First-principles data

TASK gives a Ga vacancy near the interface of Si3N4 on the polar faces of Al0.25Ga0.75N (3.9 Å into the Al0.25Ga0.75N from interface 2, the N face, (000-1), of Al0.25Ga0.75N against Si3N4, at a site bonded to 4 N) (remark: one site in one model; a metastable level in HSE06; the defect moves or rebonds away from this site; the same calculation in HSE06 missed its lab check) a transition level above valence band of Al0.25Ga0.75N (+3/+2) of 0.69 eV.
HISS gives Al-vacancy defect near the interface between Al₂O₃ and Al₀.₂₅Ga₀.₇₅N(0001) (Al₀.₂₅Ga₀.₇₅N side of interface 1, the Ga-face (0001) of Al₀.₂₅Ga₀.₇₅N facing Al₂O₃, 0.8 Å in, 3 N and 1 O neighbours) (remark: one site in one model; a metastable level in HSE06; includes a wider rearrangement of the stack; not converged with the cell's size; a broken-symmetry spin state; the same calculation in HSE06 missed its lab check) a transition level above valence band of Al0.25Ga0.75N (+1/0) of 2.68 eV.
r2SCAN predicts that near-interface V_N, SiO₂ on the polar faces of Al₀.₂₅Ga₀.₇₅N (3.9 Å into the Al0.25Ga0.75N from interface 1, the metal face, (0001), of Al0.25Ga0.75N against SiO2, at a site bonded to 2 Al + 2 Ga) (remark: one site in one model; a metastable level in HSE06; includes a wider rearrangement of the stack; not converged with the cell's size; an unsure charge correction; the same calculation in HSE06 missed its lab check) has a transition level above valence band of Al0.25Ga0.75N (+3/+2) of 0.07 eV.